Computed values

α-cristobalite SiO2(101) with 4.9 single silanols per nm², surface O atom (bonded to H and Si, and to La of the adsorbate; level with the adsorbate-free surface's top heavy atom) beside the adsorbed product of the step La-O-H* + Hf(NMe2)4 → La-O-Hf(NMe2)3* + HNMe2 (earlier: LaCp3 binds at O-H and loses Cp as CpH, then H2O replaces the grafted group's Cp with OH, releasing CpH (twice)), coverage 0.61 per nm² by r²SCAN ΔSCF on r²SCAN+rVV10 geometries (remark: its lab check passed, but had no case like this; the product may have lower forms) => oxygen 1s ionisation energy referred to the adsorbate-free surface's vacuum level after calibration against a single measured line 539.01 eV, E_B(O 1s) − E_B(substrate O 1s) 1.04 eV, initial-state term of ΔE_B(O 1s) relative to the substrate line 0.81 eV, final-state component of the O 1s CLS (referenced to the substrate line) 0.23 eV